First-principles data

- Hf2Ti3CN4 (I4mm, No. 107): r²SCAN energy of formation -1.75 eV/atom
- PdNb2S4Se2 (C2/m, No. 12), gallium-on-palladium substitution (Ga_Pd), 1-in-5 replacement: PET-OMat-S (machine-learned potential) (remark: doubtful: it includes the strain energy of another functional's geometry) substitution energy 0.49 eV
- ordered ZrW0.5Mo0.5Cr (C2/m, No. 12): PET-OMat-S (machine-learned potential) shear modulus (Hill average) 61.48 GPa, Young's modulus (Hill average) 165.3 GPa, highest zone-centre vibration of the computed cell 319.8 cm⁻¹, energy of mixing from Zr2WMo3 and Zr2WCr3 in the R-3m structure 4.982 meV/atom, Poisson's ratio (Hill average) 0.345, longitudinal speed of sound in a polycrystal 5.281 km/s
- (1 1 0) RhNiCu4 surface (P4/mmm, No. 123), 5.4 Å thick film: LDA spin polarisation near the Fermi level -12.79 %, largest spin moment on one atom 0.157 μB
- monoclinic WAs₂ (C2/m), Br substitutional on As (6-fold site), sublattice concentration 1/24: r²SCAN lattice constant a 9.159 Å, lattice constant b 3.382 Å, lattice constant c 7.648 Å, mean distance from the doped site to its 6 nearest neighbours 2.743 Å, change in volume per atom 1.389 %
- rubidium manganese trichloride (P4/mbm, No. 127): r2SCAN+rVV10 (remark: not the ground state; doubtful: it includes the strain energy of another functional's geometry) energy of formation -1.96 eV/atom; vs experiment: RbMnCl3 (hexagonal, hexagonal BaTiO3 type, P63/mmc): formation enthalpy = -224.7 kcal/mol (298 K, solution calorimetry)
- (1 1 0) LiMgPdSn-type CrFeCoGe surface, 8.0 Å thick film: BEEF-vdW (remark: doubtful) density of states within about 0.2 eV of the Fermi level 0.968 states/eV per atom, spin polarisation near the Fermi level 60.92 %, largest spin moment on one atom 2.560 μB
- (10-11) Yb5Si3 surface (P6_3/mcm, No. 193), 11.9 Å thick film: PBEsol density of states within about 0.2 eV of the Fermi level 3.897 states/eV per atom
- (0001) Rh3Al4 surface (R-3m, No. 166), 6.7 Å thick film: r²SCAN mean distance to the nearest neighbour 2.499 Å, distance between the film's outermost nuclei 4.971 Å, shortest distance between two atoms 2.486 Å
- (11-20) SrHgO2 surface (R-3m, No. 166), 11.5 Å thick film: BLYP ionization energy 4.23 eV
- LiZrCu2Au2 (Imm2, No. 44): MACE-MPA-0 (machine-learned potential) volume 16.6 Å³/atom
- Ta3CN2 (P-6m2), O substituting for N (site 1 of 2), 1 in 16: r²SCAN substitution energy -1.65 eV